the magnesium cadmium mercury selenide MgCd2HgSe4 in I-42m, No. 121 was studied in HSE06, where its cell volume per atom equals 28.4 Å³/atom.
A neutral Ti self-interstitial in intermetallic Zr2Ti3Al in P-62c, No. 190 (cell size N_atoms = 36) was studied in PBEsol, where its density of electronic states g(E) within roughly 0.4 eV on either side of the Fermi level equals 1.124 states/eV per atom.